{"compound": "ZrW3Si4", "space_group": "Pmm2", "system": "+4.5% shear strain between [001] and [010]", "method": "DFT (PBEsol)", "mean distance to the nearest neighbour [Å]": 2.518, "shortest distance from W to its first shell of neighbours [Å]": 2.450, "longest distance from W to its first shell of neighbours [Å]": 2.761}
{"compound": "Mo2N", "space_group": "R-3m", "system": "on the lattice of Ti2N", "method": "DFT (PBEsol)", "mean distance to the nearest neighbour [Å]": 2.140, "mean distance from the Mo site to its 3 nearest neighbours [Å]": 2.140}
{"compound": "VAsCl", "space_group": "Amm2", "system": "-4.5% biaxial strain in the (100) plane, other dimensions held", "method": "PBE+D3(BJ)", "remark": "doubtful: the cell may not be fully relaxed", "mean distance to the nearest neighbour [Å]": 2.454, "shortest distance from As to its first shell of neighbours [Å]": 2.558, "longest distance from As to its first shell of neighbours [Å]": 2.560}
{"compound": "CuS", "space_group": "P42/mmc", "system": "+1.6% uniaxial strain along [100], other dimensions held", "method": "DFT (PBEsol)", "mean distance to the nearest neighbour [Å]": 2.271, "shortest distance from S to its first shell of neighbours [Å]": 2.267, "longest distance from S to its first shell of neighbours [Å]": 2.281}
{"compound": "CrMoO6", "system": "freestanding sheet, +0.5% biaxial strain in its plane", "method": "DFT (r2SCAN)", "mean distance to the nearest neighbour [Å]": 1.703, "height between the outermost atoms [Å]": 6.005, "shortest distance from Cr to its first shell of neighbours [Å]": 1.578, "longest distance from Cr to its first shell of neighbours [Å]": 1.598}
{"compound": "SrCu2O2", "space_group": "I4_1/amd", "system": "+1.6% biaxial strain in the (001) plane, other dimensions held", "method": "DFT (PBE)", "mean distance to the nearest neighbour [Å]": 1.986, "shortest distance from Cu to its first shell of neighbours [Å]": 1.862, "longest distance from Cu to its first shell of neighbours [Å]": 1.862}
{"compound": "HfZrCN", "space_group": "Pm", "system": "+2% uniaxial strain along [010], other dimensions held", "method": "DFT (PBEsol)", "mean distance to the nearest neighbour [Å]": 2.281, "shortest distance from C to its first shell of neighbours [Å]": 2.269, "longest distance from C to its first shell of neighbours [Å]": 2.331}
{"compound": "TaNb2CN2", "space_group": "Imm2", "system": "+2% biaxial strain in the (010) plane, other dimensions held", "method": "DFT (PBE)", "mean distance to the nearest neighbour [Å]": 2.190, "shortest distance from N to its first shell of neighbours [Å]": 2.210, "longest distance from N to its first shell of neighbours [Å]": 2.399}